1. MgRhCu2 [P4/mmm], N_i[0] center, 32-site supercell, all Δμ = 0 relative to the elemental phases: r²SCAN+D3(BJ) ΔEf 0.48 eV
2. Pd2AuSn [P4/mmm], v_Pd[0] center (next to 4 Au, 4 Pd and 4 Sn), 32 atoms per supercell: r²SCAN average outward breathing displacement of the defect's nearest neighbours -0.036 Å, maximum host-atom displacement 0.069 Å
3. Sr3Cr2O8 [C2], (100) surface, 4.3 Å film: r²SCAN E_vac − E_VBM 3.12 eV
4. LaCu2Zn2 [I4/mmm], Cu_i[0] center, 25-site supercell, all Δμ = 0 relative to the elemental phases: r²SCAN+D3(BJ) ΔEf 0.84 eV
5. PbI2 [Cmc2_1]: r²SCAN+rVV10 G_VRH 6.83 GPa, isotropic Young's modulus in the Voigt–Reuss–Hill (VRH) scheme 17.68 GPa, polycrystalline Poisson's ratio ν (Hill average) 0.293 [observed: PbI2 (CdI2 type, P-3m1): shear modulus 6.59 GPa (298 K, Hill average from single-crystal constants, Brillouin scattering), Poisson's ratio 0.313 (298 K, Hill average from single-crystal constants, Brillouin scattering)]
6. orthorhombic PdSn: rev-vdW-DF2 (remark: doubtful: it includes the strain energy of another functional's geometry) ΔHf -0.55 eV per atom
7. (101) Ti2MoGe2 surface [P4/mbm], 12.3 Å thick film: GGA-PBEsol density of electronic states g(E) within roughly 0.2 eV on either side of the Fermi level 0.652 states/eV per atom
8. Zr2PdAl3 [P6_3/mmc]: HSEsol+SOC computed band gap 0.00 eV
9. In2AlAs2Sb [I-4m2]: HISS+SOC computed band gap 0.88 eV
10. BeCd3Te4 [P-43m]: HSE bulk modulus K 44 GPa
11. Ba2ZrPdO6 [Fm-3m], Ti_Zr center, 1 of 4 replaced: SCAN+rVV10 computed maximum gap around the Fermi energy 0.953 eV, computed E_LUMO − E_HOMO 0.953 eV
12. (11-20) V2NAs surface [P6_3/mmc], 6.1 Å thick film: r²SCAN surface energy 1.60 J/m2
13. Ti5NbRu6 [Immm]: GGA-PBEsol density of electronic states g(E) within roughly 0.4 eV on either side of the Fermi level 0.472 states/eV per atom
14. Zr3Ti3Ge2P [P-62m], Nb_Ti center, 1 of 9 replaced: PET-OMAD-S (machine-learned potential) energy of substitution 0.36 eV
15. NbRu3Ni2Al4 [Amm2]: SevenNet-0 (machine-learned potential) softest optical mode frequency at q = 0 (negative if unstable) 65.55 cm-1
16. SrAu6Si [R-3m], (10-10) surface, 3.9 Å film: GGA-PBEsol density of electronic states g(E) within roughly 0.2 eV on either side of the Fermi level 0.267 states/eV per atom
17. (11-20) SnHgS2 surface [P-3m1], 7.3 Å thick film: rev-vdW-DF2 surface energy 0.41 J/m2
18. Fe3Ir [Fm-3m], Fe_Ir[0] center, 32 atoms per supercell: r²SCAN+rVV10 density of electronic states g(E) within roughly 0.4 eV on either side of the Fermi level 0.489 states/eV per atom, degree of spin polarisation around EF -29.48 %, total spin moment ms of the cell 77.23 μ_B, maximum local spin moment 3.054 μ_B
19. ordered Sn0.0625Ge0.0625Si0.875 [Cm], Cu_i[0] center, 48 atoms per supercell: mBEEF computed E_LUMO − E_HOMO 0.000 eV
20. rutile-type RuO2, H_O center, 1 of 16 replaced: MACE-MPA-0 (machine-learned potential) energy of substitution 2.77 eV
21. (010) Sr2NiGe2 surface [C2/m], 8.6 Å thick film: r²SCAN+SOC computed band gap 0.00 eV
22. At [Cmce]: rVV10 mean atomic volume 45.2 Å³ per atom
23. (11-20) NaF3 surface [R-3m], 7.4 Å thick film: GGA-PBEsol surface energy 0.23 J/m2
24. (100) K2MgGeS4 surface [C2], 10.6 Å thick film: rMS-RPBEl E_vac − E_CBM 2.71 eV